According to PBE+D3(BJ), InGaS2 (space group P-6m2) (remark: without LO-TO splitting) has a top zone-centre optical mode of 330 1/cm.
According to PBE+D3, In2GaP2As (space group Imm2, #44) ((001)-plane biaxial strain: +0.75%) has a volume per atom of 25 Å3/atom.
At the LDA level, La2RuAlO6 (space group I4/m) (+0.5% biaxial strain in the (001) plane) shows a density of electronic states g(E) within roughly 0.2 eV on either side of the Fermi level of 0.466 states/eV per atom, a spin polarization near E_F of -67.64 % and a maximum atom-resolved spin moment of 0.682 μ_B.
At the PBE level, W3Mo2 (space group C2/m) (-1% biaxial strain in the (010) plane) shows a cell length a of 12.97 Å, a lattice parameter b of 4.529 Å, a unit-cell edge length c of 2.724 Å, a theoretical density of 15.58 g/cc, a nearest-neighbor distance averaged over all atoms of 2.723 Å and a min. Mo–1NN distance of 2.722 Å.